Formula, System, Functional, Remark, Result
an O vacancy near the interface of amorphous SiO2 on β-Ga2O3(-201), "1.2 Å into the β-Ga2O3 from interface 2, at a site bonded to 3 Ga + 1 Si", DFT-HSE06, one site in one model; a metastable level; not converged with the cell's size; this method missed its lab check, (+2/+1) charge transition level above the VBM of β-Ga2O3 3.87 eV; transition level below conduction band of β-Ga2O3 (+2/+1) 0.32 eV; (+2/+1) charge transition level above the VBM of amorphous SiO2 4.24 eV; (+2/+1) charge transition level below the CBM of amorphous SiO2 3.23 eV
an O vacancy with 2 N in place of 2 O beside it near the interface of amorphous Al2O3 on β-Ga2O3(-201), 1.1 Å into the amorphous Al2O3 from interface 1, DFT-HSE06, one site in one model; a metastable level; the glass itself may hold the carrier; involves a charge at which two N have bonded as N2 or its anion; the defect moves or rebonds away from this site; includes a wider rearrangement of the stack; this method missed its lab check, (+4/+3) charge transition level above the VBM of β-Ga2O3 0.89 eV